Simulation summary

At the rev-vdW-DF2 level, CH2C(O)CHCO on Ru(0001) shows a d(C_ads–Ru_surf), shortest of 2.09 angstrom, a d(O_ads–Ru_surf), shortest of 2.02 angstrom, a longest C–H bond in the adsorbed species of 1.10 angstrom, a maximum C–C bond distance in the adsorbate of 1.46 angstrom and a longest C–O bond in the adsorbed species of 1.32 angstrom. According to RPBE//r2SCAN+rVV10, the reaction O-H* + Ir(acac)3 → O-Ir(acac)2* + Hacac (first ligand exchange) on α-Al2O3(0001), hydroxylated, 15.3 bridging OH groups/nm² (1.37 nm² cell) (remark: r2SCAN+rVV10 missed its lab check on barriers; a higher saddle may lie on the way) has an overall reaction barrier, maximum energy rise from any state to a subsequent state, including product desorption of 3.48 eV. At the LAK ΔSCF on r2SCAN geometries level, an O atom (neighbours Ga at 1.84 Å (which has 5 O), Ga at 1.88 Å (5 O), Ga at 1.95 Å (4 O); 2.47 Å from the defect) at an O vacancy holding one H (charge -1; as H on metal; the missing O was bonded to 3 Ga; nearest metals Ga at 2.1 Å, Ga at 2.2 Å, Ga at 2.3 Å, Ga at 3.1 Å and Ga at 3.7 Å) in amorphous indium-gallium oxide (1:5 In:Ga) (remark: not checked against measurements; a learned potential made the glass; metals trap two of the electrons, and in HSE06 such forms are almost never as stable as charge +1; includes a lasting rearrangement of the glass; without the cell's charged background, about 0.2 eV higher per unit of positive charge) shows an O 1s binding energy relative to the average for oxygen in the defect-free film of -0.05 eV. At the ωB97M-V/SMD//B3LYP-D4 with no outer waters level, the aqueous equilibrium [Ru(H2O)6]³⁺ + C2H2N3⁻ ⇌ [Ru(C2H3N3)(OH)(H2O)4]²⁺ + H2O (ligand, in any protonation state: 1,2,4-triazole) (remark: this method missed its lab check; the method's mean absolute error on like measurements is 8.1 log units) shows a log10 of the association constant at 25 °C of 28.8 and a standard Gibbs energy of reaction (ΔrG°) at 25 °C of -164.2 kJ mol⁻¹. At the r2SCAN+rVV10 level, the initially clean, siloxane-terminated α-quartz SiO2(0001) surface after adsorption of 2.8 HCl molecules per nm² (1.44 nm² cell) (remark: a rebuilt layer, which a real surface needn't reach; from a provisional projection) shows a mean Cl-Si ICOHP for added Cl bonded to 1 Si of -8.38 eV and a mean BO(Cl–Si) by ICOBI, added Cl bonded to 1 Si of 0.93. At the ωB97M-V//ωB97X-D3(BJ) level, the gas-phase dissociative ionization e⁻ + InMe(SH) → In(SH) + CH3⁺ + 2 e⁻ (remark: not checked against measurements) shows a thermochemical onset at 0 K of 10.59 eV. According to r2SCAN, copper-site silver in theta-copper dialuminide (space group No. 140) (remark: not checked against measurements) has a relaxation volume of 9.0 Å^3, a rate of change of formation energy with (001) in-plane biaxial tensile strain of -64 meV/% and a slope of defect formation energy vs. axial tensile strain, uniaxial stress in the [100] direction of -20 meV/%. At the PBE0-D3(BJ) level, the gas-phase reaction PtMe2(cod) + H2O → PtMe(OH)(cod) + CH4 (cod: 1,5-cyclooctadiene) (remark: not checked against measurements; the barrier from the reactants' complex may be much higher) shows an apparent enthalpy barrier of the single step at 298 K, relative to infinitely separated reactants of 121.9 kJ mol⁻¹ and a ΔS‡ (298 K, 1 bar), one step, relative to separated reactants of -156 J/(mol K).